r2SCAN-D4//ωB97X-D3(BJ) run on F-atom loss on electron ionization of gaseous PbF4 (products: PbF3⁺ + F + 2 e⁻) (remark: not checked against measurements) finished: thermochemical threshold energy at 0 K = 13.91 eV